Computed values

Compound, Symmetry, Functional, TDDFT reflectance at 58.4 nm [%], TDDFT reflectance at 30.4 nm [%], Inverse absorption coefficient α⁻¹ at 58.4 nm from time-dependent density functional theory [nm], Inverse absorption coefficient α⁻¹ at 30.4 nm from time-dependent density functional theory [nm]
Cu₂MgSiTe₃S, Cm, r2SCAN, 3.4, 0.07, 32.0, 64.2